According to r2SCAN, a neutral Au vacancy (site 2 of 3) in Sr2Au4AlSn3 [P-4m2] (30-atom cell) has an electronic density of states near the Fermi level (within about 0.4 eV) of 0.409 states/eV per atom.

According to r²SCAN+D4, SrS3 [P-421m] (remark: doubtful: it includes the strain energy of another functional's geometry) has an enthalpy of formation of -1.29 eV atom⁻¹.

According to r²SCAN0, Ni substituting for Zn (site 1 of 2) in MgCd3Zn2O6 [Cm] (1 in 4) (remark: doubtful) has a calculated widest gap in the density of states around EF of 2.248 eV and a calculated E_gap (HOMO-LUMO) of 2.248 eV.

At the PBEsol level, tetragonal Fe3Pd4Co [I4/mmm] shows a cell length a of 3.751 Å, a cell parameter along the c axis of 14.87 Å, a theoretical density of 10.35 g cm⁻³, a mean nearest-neighbour (NN) spacing of 2.637 Å and an average distance from Co to its 12 nearest neighbors of 2.641 Å.

At the r2SCAN level, an Au dopant on a Zn site (AuZn) in monoclinic Ba2ZnAl2 [C2/m] (1 in 7) shows a cell length a of 8.327 Å, a lattice constant b of 10.44 Å, a cell parameter along the c axis of 4.359 Å, a ⟨d⟩ from the doped site to its 4 NNs of 2.576 Å and a per-atom volume change ΔV/V0 of -0.215 %.

At the HSE06 level, the (010) surface of Al5P4Sb [Cm] (7.9 Å film) shows a calculated E_gap of 1.84 eV.

According to PBEsol+D3(BJ), a neutral missing Cs atom (VCs) in hexagonal CsH [P63/mmc] (36-atom cell, Cs-rich) has a formation energy E_f of 2.85 eV.

At the HSE06 level, tetragonal AgCu5 [P4/mmm] shows an electronic density of states near the Fermi level (within about 0.4 eV) of 0.244 states/eV per atom.

According to PBEsol, tetragonal Sr2ZnO2I2 [I4/mmm] has a CBM effective mass of 0.32 m_0.

At the optB88-vdW level, the (0001) surface plane of rhombohedral MnIr2Al4 [R-3m] (6.7 Å film) (remark: doubtful: it includes the strain energy of another functional's geometry) shows an E_surf of 1.88 J/m^2.

At the HSE06 level, the (001) surface plane of cubic CaTiF6 [Fm-3m] (8.2 Å film) shows an ionisation energy of 11.15 eV.

At the r2SCAN level, the (101) surface plane of tetragonal LaAuO [P4/nmm] (14.1 Å film) shows an E_surf of 0.70 J/m^2.

At the HSE06 level, the (001) surface plane of orthorhombic InI2 [Pnna] (5.5 Å film) shows a calculated E_gap of 3.17 eV.

According to r2SCAN, orthorhombic Ti2CrCN2 [Immm] has an electronic density of states near the Fermi level (within about 0.4 eV) of 0.233 states/eV per atom, a spin polarization near the Fermi level of -25.60 % and a maximum spin magnetic moment on a single atom of 2.309 μ_B.

According to TM, the (10-11) surface plane of rhombohedral Pd3S2 [R32] (8.7 Å film) has an electronic density of states near the Fermi level (within about 0.2 eV) of 0.459 states/eV per atom.

At the MACE-MPA-0 (machine-learned potential) level, monoclinic Mg2ZnO3 [C2/c] shows a volume per atom of 9.8 A^3/atom.